Compound & Space group & Theory & Remark & Highest Γ-point phonon frequency [1/cm] \\
\hline
ZnYAl4 & Immm & GGA-PBEsol & without LO-TO splitting & 341 \\
L12 Mg3In & Pm-3m & HISS & without LO-TO splitting & 241 \\